| formula | space group | system | lab value | functional | remark | magnetization M [Bohr magnetons per atom] |
|---|---|---|---|---|---|---|
| hexagonal SrCo₃Ga₂ | No. 191 | in the SrIr₃Ga₂ lattice | - | DFT-PBEsol | - | 0.43 |
| cubic Co₃PtN | No. 221 | under biaxial strain of -1% in the (001) plane | - | DFT (LDA) | - | 1.01 |
| trigonal TiCoS₂ | No. 162 | - | - | WC | - | 0.59 |
| inverse Heusler Mn₂RuSn | No. 216 | - | - | DFT-HSE06 | - | 2.04 |
| monoclinic Co₂AgAl₂ | No. 12 | - | - | HSEsol | - | 0.73 |
| Fe3Ge | Pm-3m | +0.8% biaxial strain in the (001) plane | unstrained Fe3Ge (cubic L1_2 (ε1), Pm-3m): saturation moment per atom 1.65 μB (0 K) | mBEEF | - | 1.89 |
| TiCo2In | Fm-3m | - | - | DFT-r2SCAN | doubtful | 0.29 |
| CoPt2Ni | P2/m | - | - | r2SCAN+SOC | - | 0.84 |
| hexagonal NiGaO₃ | No. 194 | under biaxial strain of -0.5% in the (11-20) plane | - | DFT-r2SCAN | - | 0.20 |
| CoRh2Ni | I-4m2 | on the lattice of CoRh2Pt | - | AM05 | - | 0.91 |
| tetragonal CdCo₃O₄ | No. 115 | - | - | rev-vdW-DF2 | not the ground state | 1.00 |
| tetragonal TiZrCrRu | No. 99 | - | - | r2SCAN+SOC | - | 0.42 |
| ZrVP | P-62m | - | - | PBEsol+SOC | - | 0.33 |
| Mn2Ga2Ge | P-3m1 | - | - | DFT-r2SCAN | - | 1.03 |
| tetragonal GdTeF | No. 129 | - | - | r2SCAN+SOC | - | 2.33 |
| tetragonal CsLiMnTe₂ | No. 119 | under biaxial strain of +0.8% in the (001) plane | - | DFT-HSE06 | not the ground state | 1.00 |